Calculated properties

Sr3Sn2O7 (space group Cmcm), (100) surface, ending in O over Sr by r2SCAN meta-GGA => out-of-plane displacement of outer oxygen atoms (positive away from the slab centre) -0.02 angstrom
orthorhombic Pt₂B(100) surface (space group Pnnm, #58), top layer half a layer of Pt, then B by r2SCAN meta-GGA => out-of-plane displacement of outer platinum atoms (positive away from the slab centre) -0.24 angstrom
trigonal LiPdGaF₆(101̄0) surface (space group P3̄1c, #163), top layer half a layer of Pd₂F₄, then LiGaF₄ by r2SCAN meta-GGA => out-of-plane displacement of outer palladium atoms (positive away from the slab centre) -0.57 angstrom
orthorhombic AgCu₂PS₄(110) surface (space group Pmn2₁, #31), top layer AgS, then CuS by r2SCAN meta-GGA => out-of-plane displacement of outer sulfur atoms (positive away from the slab centre) 0.07 angstrom, out-of-plane displacement of outer silver atoms (positive away from the slab centre) -0.48 angstrom
monoclinic NiCr₂Se₄(401̄) surface (space group C2/m, #12), top layer Se, then Cr, Se and Ni by r2SCAN meta-GGA => out-of-plane displacement of outer selenium atoms (positive away from the slab centre) -0.09 angstrom
rhombohedral CsSmS₂(0001) surface (space group R3̄m, #166), top layer half a layer of Cs, then S by r2SCAN+rVV10 => out-of-plane displacement of outer cesium atoms (positive away from the slab centre) -0.33 angstrom
monoclinic MnTiO₄(111̄) surface (space group P2₁/c, #14), top layer O, then MnTiO₂ by r2SCAN+U => out-of-plane displacement of outer oxygen atoms (positive away from the slab centre) -0.01 angstrom
orthorhombic BaCu₂P₄(133) surface (space group Fddd, #70), top layer CuP₂, then P by r2SCAN meta-GGA => out-of-plane displacement of outer copper atoms (positive away from the slab centre) -0.52 angstrom, out-of-plane displacement of outer phosphorus atoms (positive away from the slab centre) 0.07 angstrom